compound & system & functional & remark & mixing enthalpy ΔH$_{mix}$ with respect to In$_5$GaSe$_6$ and In$_5$GaTe$_6$ in the same 2D structure [meV per atom] \\
\hline
In$_5$GaTe$_4$Se$_2$ & two-dimensional crystal & AM05 & - & 2.373 \\
In$_5$GaTe$_5$Se & two-dimensional crystal & SCAN & doubtful: it includes the strain energy of another functional's geometry & 14.89 \\